Calculated properties

Calculations on Lu2BeP2S in P-6m2, hexagonal with PET-MAD-S 1.6+D3(BJ) (machine-learned potential) yield a formation energy per atom of -1.2 eV per atom.
With DFT (r2SCAN), we obtain for AuCuBr2 in R-3m, rhombohedral a D(E) averaged from about 0.2 eV below to about 0.2 eV above EF of 0.245 states/eV per atom and a ⟨vF⟩ of 2.514 10⁵ m/s.
With DFT (PBEsol), we obtain for Mg3Zn2CdS3Se3 in P31m (+2.4% uniaxial strain along [0001], other dimensions held) a softest optical mode frequency at q = 0 (negative if unstable) of 63.66 1/cm, a direction-averaged optical dielectric constant of 5.601 and a directionally averaged long-wavelength refractive index of 2.367.
With DFT (PBE), we obtain for Sr4AgCuO8 in C2/m (-4.5% biaxial strain in the (001) plane, other dimensions held) (remark: doubtful) a D(E) averaged from about 0.4 eV below to about 0.4 eV above EF of 0.272 states/eV per atom.
Calculations on Sb3AsSe3 in R3m, rhombohedral (uniaxially strained by +2.4% along [1-100], zero transverse strain) with r²SCAN+rVV10 (remark: doubtful) yield a hole conductivity effective mass (directional harmonic mean) of 1.011 m_e.
With DFT (PBEsol), we obtain for InTl2I3 in Cmmm, orthorhombic an electron effective mass m* of 0.27 m_e.
With SCAN, we obtain for TiGe in Fm-3m, cubic a cell volume per atom of 17 Å3/atom.
With DFT (LDA), we obtain for KBe2BO3F2 in R32 (at 5 GPa) a calculated electronic band gap of 7.1 eV.
With DFT (PBE), we obtain for Pt2NCl in P-4m2, tetragonal (-1.6% biaxial strain parallel to (001)) an average in-plane stress (tensile positive) of -2.463 GPa.
With DFT (PBE), we obtain for VTi3O8 in Immm, orthorhombic (-0.5% [010] uniaxial strain) a distance from oxygen to the furthest atom in its first coordination sphere of 2.004 angstrom and a mean lateral strain ε_lat of 0.068 %.
Calculations on Mo2Se3Te in P3m1, trigonal (-1.5% [11-20] uniaxial strain) with PBE+D3(BJ) yield a lattice parameter a of 3.326 angstrom, a c of 13.00 angstrom, a calculated density of 7.486 g/cc, an avg. NN distance rNN of 2.554 angstrom, a shortest Te–neighbor distance in the first coordination shell of 2.697 angstrom and a distance from tellurium to the furthest atom in its first coordination sphere of 2.707 angstrom.
With DFT (PBEsol), we obtain for Hg4S3Te in P-4m2, tetragonal (chemically ordered, Pmm2) an energy relative to the ordered P-4m2 structure of 0.000 meV per atom.
Calculations on a 2D sheet of WSeTe (in-plane strain: +1.2%, biaxial) with WC yield an ionisation energy of 4.8 eV.
When unstrained CdS (wurtzite, P63mc) is measured, the band gap is 2.45 eV. With vdW-DF-cx, we obtain for wurtzite CdS (+1% biaxial strain parallel to (10-10)) a calculated electronic band gap of 1.2 eV.
Calculations on a 2D sheet of WTe2 with DFT (PBE) yield an ionisation energy of 4.7 eV.
Measurements on TiO2 (anatase, I41/amd) find a hole mass of 0.8 m_e (298 K). Calculations on TiO2 in P6_222, hexagonal with DFT (r2SCAN) (remark: doubtful) yield a hole conductivity effective mass (directional harmonic mean) of 1.741 m_e.